DFT results

According to hybrid DFT (HSE06), V_O–2H complex in low-density a-InGaZnO4 (4.75 g/cm³) (mean over sites) (remark: a learned potential made the glass; not checked against measurements; the RPA puts such levels lower in energy) has a (2+/0) transition level below the conduction band of -0.17 eV and an EC − ε(+2/0) after any downhill hop in each charge state of -0.12 eV.